First-principles data

Compound & Symmetry & Theory & Result \\
\hline
La$_{3}$Cu$_{3}$Bi$_{4}$ intermetallic & No. 220 & r2SCAN+rVV10 & calculated band gap 0.5 eV \\
Y7InN7 & P4/mmm & r²SCAN & net magnetic moment 0.0 μB/atom \\
FeCrTeO$_{6}$ & No. 102 & r2SCAN+U & net magnetic moment 0.2 μB/atom \\
perovskite ScVO$_{3}$(121) slab & - & r²SCAN & surface energy 1.4 J/m2 \\